[DFT (r2SCAN)] LaNdN2 (R-3m, No. 166): Nd–N nearest-neighbor distance = 2.60 Å, La–N nearest-neighbor distance = 2.63 Å